Calculated properties

formula & space group & method & theoretical E_gap [eV] \\
\hline
MgGaAl & Imma & HSE06 hybrid DFT & 0.00 \\
Ca2VO3 & C2/m & HSE06 hybrid DFT & 2.90 \\